Compound  Symmetry  Case  Functional  Remark  Mean electron effective mass [m_e]
Al3InGa6P10  P1, No. 1  -  DFT-PBEsol  doubtful  0.36
Sn2O3  R-3, No. 148  2D form, 2L  DFT-r2SCAN  -  0.84
BaAgSbSe3  P21/m  -  optB88-vdW  -  0.26
Mg4In2AsPN8  Pm, No. 6  -  DFT-PBEsol  -  0.24
Sb4SiSe7S  R3m, No. 160  -  PBEsol+D3  doubtful  0.20
Bi2SO6  C2/c, No. 15  -  DFT-PBEsol  -  0.52
CdZn2Te3  Imm2, No. 44  -  r²SCAN+D4  -  0.11
BaScCuSe3  P21/m, No. 11  -  r²SCAN+D3(BJ)+SOC  -  0.55
Ca4H2F2BrCl3  Fmm2, No. 42  -  HSE06+D3(BJ)  -  0.54
BeZnGe2As4  C2  -  DFT-PBEsol  doubtful  0.22
InSbS  C2/m, No. 12  2D form, 2L  r²SCAN+D3(BJ)  -  0.23
CaGa2AsPO7  R3, No. 146  -  DFT-PBEsol  -  1.94
RbCdSbBr2Cl4  C2, No. 5  -  optPBE-vdW  doubtful  1.14
YTaIr2Sb2  Pmn21, No. 31  -  DFT-r2SCAN  -  0.71
HgZn3STe3  Amm2, No. 38  -  r²SCAN+rVV10  -  0.08
YInSe2  R3m, No. 160  -  DFT (LDA)  -  0.43
CaMgAgGaSe4  I-4  -  DFT-HSE06  -  0.20
CaMgP2Se6  R3, No. 146  -  MGGAC  -  0.71
SnAt2  P63mc, No. 186  2D form, 3L  N12-SX  -  0.18
Ca2PbI6  P-31m  sheet, 2 layers  DFT (LDA)  -  0.77
Mg6SSe5  P31m, No. 157  -  DFT-PBEsol  -  0.20
BaMnWO6  P312  -  DFT-PBEsol  doubtful  3.38
CaAu2GeS2Se2  C2, No. 5  -  DFT-PBEsol  -  0.30
CuCdAlS3  Cm, No. 8  -  HISS  -  0.24